Computed values

layered hexagonal (held flat) Al0.75Sc0.25N with Mg on 2.08% of the cation sites and Si on 2.08% of the cation sites, stress-free, one quasi-random Al34Sc12SiMgN48 cell / r2SCAN+rVV10 / Si effective coordination number: 4.4 / mean bond distance of Si to its bonded neighbours: 1.847 Å / N effective coordination number: 4.6 / mean bond distance of N to its bonded neighbours: 1.994 Å
zinc blende Al0.67Sc0.33N with Zn on 4.17% of the cation sites and Si on 4.17% of the cation sites, stress-free, one quasi-random Al28Sc16Si2Zn2N48 cell / r2SCAN+rVV10 / Si effective coordination number: 4.0 / mean bond distance of Si to its bonded neighbours: 1.785 Å / N effective coordination number: 3.8 / mean bond distance of N to its bonded neighbours: 1.942 Å
rock salt Al0.75Sc0.25N with Mg on 8.33% of the cation sites and Si on 8.33% of the cation sites, stress-free, one quasi-random Al28Sc12Si4Mg4N48 cell / r2SCAN+rVV10 / Si effective coordination number: 5.8 / mean bond distance of Si to its bonded neighbours: 1.967 Å / N effective coordination number: 5.7 / mean bond distance of N to its bonded neighbours: 2.069 Å